Calculated properties

Within DFT-r2SCAN, PtRhSnO6 in P42nm is found to have a magnetization M of 0.00 Bohr magnetons per atom.